DFT results

rhombohedral RhCoCa₃O₆ (space group R3̄c), neutral Va_Co center, supercell of 44 atoms by SCAN+rVV10 -> density of states within about 0.4 eV of the Fermi level 0.395 states/eV per atom, spin polarisation near the Fermi level -72.13 %, net spin moment of the cell 15 μB, largest spin moment on one atom 2.918 μB
orthorhombic InZn₂La (space group Pmma), Ge_In center, site fraction 1/8 by PBEsol -> density of states within about 0.4 eV of the Fermi level 0.476 states/eV per atom
monoclinic In₃Ag₂Au₃ (space group C2/m), neutral Agᵢ center, supercell of 24 atoms by r2SCAN -> density of states within about 0.4 eV of the Fermi level 0.278 states/eV per atom
monoclinic GaIn₂Te₂Se (space group C2), S_Se center, site fraction 1/5 by PBEsol -> density of states within about 0.4 eV of the Fermi level 0.400 states/eV per atom